Compound  Space group  Functional  Remark  m$_e$* [mₑ]
trigonal lanthanum lutetium oxide  #156  PBEsol  doubtful  1.17